r2SCAN meta-GGA predicts that Al3CuScY2Ge2 in Amm2 has a volume-normalized absorption cross section of a small nanosphere in water (400–700 nm) of 13 μm²/μm³ and a volume-normalized absorption cross section of a small nanosphere in water (700–1350 nm) of 3.7 μm²/μm³.